Mg in place of one Mo atom 0.1 Å below the Mo/Si-terminated tetragonal MoSi2(110) surface by rev-vdW-DF2 (remark: this method missed its lab check on pure metals) → substitutional formation energy E_form (Mg supplied by solid magnesium, Mo removed to solid molybdenum) 0.52 eV, solute segregation energy (zero at the corresponding site 4.6 Å deep, negative where this site is more stable) -2.53 eV
reactant complex of the gas-phase oxidative addition MoCp2 + N2H4 → Mo(NH2)2Cp2, multiplicity = 3 by ωB97M-V//ωB97X-D3(BJ) (remark: not checked against measurements) → 298 K enthalpy referenced to the isolated reactants -15.6 kJ/mol
HF₂⁻-induced splitting of Zr(OH)₃-OZr(OH)₃ (ZrO₂ model cluster) at its Zr–O bond under aqueous conditions, 3 additional explicit H₂O, etchant at 1 mol L⁻¹, path starting with binding of the new group at the metal center by ωB97M-V/C-PCM//B3LYP-D4 (remark: this method missed its lab check; includes the metal's uptake of water; the metal may hold too few waters; forms with a further bridge, which can be much lower, were left out) → free energy of the product complex with respect to the isolated reactants at 25 °C -193.8 kJ/mol
transition state for gas-phase ligand exchange between RuHF₄ and BH₃ to give RuH₂F₃ and BH₂F, quartet path, step 2 of 2 by ωB97X-V → d(Ru–F) for the bond broken by the reaction 2.25 Å, Ru-F MBO (bond broken on reaction) 0.20, d(B–H) for the bond broken by the reaction 2.62 Å, B-H MBO (bond broken on reaction) 0.03, Ru-H internuclear distance for the bond formed in going from reactants to products 1.68 Å, Ru–H Mayer BO (bond made in the reaction) 0.79
a-In–Ga–Zn–O with cation ratio In:Ga:Zn = 4:1:1, In atom (bonded to 6 O; 3.95 Å from the defect) at an O vacancy (charge +2; the missing O was bonded to 2 In and 1 Ga; nearest metals In at 2.5 Å, Ga at 2.6 Å, In at 2.6 Å, In at 3.2 Å and In at 3.5 Å) by HSE06 on r2SCAN geometries (remark: such values missed their lab check, which had only other elements; a learned potential made the glass) → nuclear quadrupole interaction constant C_Q(¹¹⁵In) 284 MHz
β-Si3N4 (P63/m), P on Si's site next to Ti on Si's site, in its lowest form at each charge by DD-r2SCAN (remark: not checked against measurements) → relaxation volume (charge state -2, electron reservoir at the VBM) 11.3 Å³, Ω_rel for q = -2 with E_F at the conduction-band minimum 6.8 Å³
cubic gallium monoarsenide, sulfur–hydrogen defect pair (S_{As}–Hᵢ), charge 0, C3v symmetry, local vibrational mode: the 4th highest of 4, 2-fold degenerate by r2SCAN meta-GGA (remark: may lie within the host's longitudinal optical band) → fraction of the mode's kinetic energy on a Ga atom 1.61 Å from the defect's H atom 0.24, fraction of the mode's kinetic energy localized on the defect's S atom 0.22, mode kinetic energy fraction on the top contributor of 3 nearby As atoms 0.11, fraction of the mode's kinetic energy on a nearby As atom (2nd largest contribution among 3 such atoms) 0.10, mode kinetic energy fraction on the 3rd-largest contributor of 3 nearby As atoms 0.10
sixfold-coordinated site on GaF₃(011̄2), reaction Ga* + 3 F* + 3 HCOOH(g) → Ga vacancy + Ga(HCOO)3(g) + 3 HF(g) at a top Ga atom (originally bonded to 6 F), 2.01 nm² surface cell by RPBE//r2SCAN+rVV10 (remark: r2SCAN+rVV10 missed its lab check on which materials etch) → overall reaction energy per removed atom 1.96 eV